First-principles data

When Ca2VO3 (No. 164) (at T = 300 K) is calculated with r2SCAN+U, the lattice thermal conductivity within one 100 nm grain (a) is 18 W/(m K), the lattice thermal conductivity within one 100 nm grain (b) is 18 W/(m K) and the lattice thermal conductivity within one 100 nm grain (c) is 13 W/(m K). When La3SbO3 (C2/m) (at 300 K) is calculated with r2SCAN meta-GGA, the frequency below which heat is carried in 100 nm grains (50%) is 58 cm-1 and the frequency below which heat is carried in 100 nm grains (90%) is 150 cm-1.